Computed values

- bare Pt(111) surface, surface Pt atom (bonded to 9 Pt, and to O of the adsorbate; 0.1 Å above the adsorbate-free surface's top heavy atom; one of 3 alike) beside reacted H2O2 (split into 2 × OH (on Pt)), adsorption density 0.94 nm⁻²: PBEsol ΔSCF on r2SCAN+rVV10 geometries (remark: other products may be lower) E_B(Pt 4f7/2) (E_F = 0, calibrated to one experimental line) 71.17 eV, Pt 4f7/2 core-level shift with respect to the substrate line 0.11 eV